Computed values

Calculations on Pt(111) slab, initially bare, with O surface coverage of 11.2 atoms per square nanometre (0.80 nm² cell) with r2SCAN+rVV10 (remark: a rebuilt layer, which a real surface needn't reach; from a provisional projection; r2SCAN+rVV10's magnetism here may be an artefact) yield a mean O-Pt ICOHP (added O bonded to 3 Pt) of -3.37 eV and a mean O-Pt bond order ICOBI (added O bonded to 3 Pt) of 0.44.